Within r²SCAN molecular dynamics, the recoil ejection of SO3 from the surface of one-layer MoS2 bearing 5.7 added O atoms per nm² (kick along the outward normal to the group SO3 as a whole with ligands that it shared with its neighbours, which has 1 S-Mo, 1 S-O and 1 O-Mo bonds to the surface and whose S lies 1.18 Å below the highest atom, 1.40 nm² cell at 0 K, one trajectory after a recoil of 3.903 eV) (remark: may be off, as the trajectory didn't conserve energy well) is found to have a SO3 kinetic energy perpendicular to the surface at 19.75 fs of 2.20 eV, a SO3 kinetic energy perpendicular to the surface at 43.72 fs of 1.15 eV, a SO3 kinetic energy perpendicular to the surface at 79.5 fs of 0.63 eV, a SO3 kinetic energy perpendicular to the surface at 118.5 fs of 0.73 eV and a SO3 kinetic energy perpendicular to the surface at 160.49 fs of 0.59 eV.
Within r²SCAN+rVV10, the band of the wag of SH2 bonded to Zn (mixed with the rock of SH2 bonded to Zn; the higher in wavenumber of 2 such; one mode per cell) at the reacting site before the step S-H* + SiMe3(NMe2) → S-SiMe3* + HNMe2 on zinc-blende ZnS(110), with one H2S for each top Zn, a third of them split into SH and H (1.2 nm² cell) is found to have a relative contribution of the named vibration to the band of 63 %.
diffusion of the pair of substitutional Si and a vacancy on Al sites along the Σ3 (112)[1-10] symmetric tilt grain boundary in CsCl-type IrAl was studied in PBEsol (remark: not checked against measurements), where its energy barrier to migration along [1-10] equals 2.08 eV, its energy barrier to migration along [11-1] equals 2.75 eV, its migration barrier along the easiest direction, referenced to bulk equals -0.48 eV and its migration barrier in the easiest direction minus the bulk's, plus the segregation energy equals -0.42 eV.
SiI3CH2CHCH2* dissociation to CH2CHCH2* and SiI3* on the mixed Ni/Si termination of NiSi(010) (b < a < c setting) was studied in RPBE//rev-vdW-DF2 (remark: not checked against measurements; an adsorbate has partly split), where its ΔE of reaction with adsorbates at infinite separation equals -0.43 eV.